Compound  Space group  Method  Volume per atom [Å³/atom]
Ga4Sb3As  P3m1  PET-OMAD-S (machine-learned potential)  27.0
W3TiC4  Pmm2  PET-OMat-S (machine-learned potential)  10.5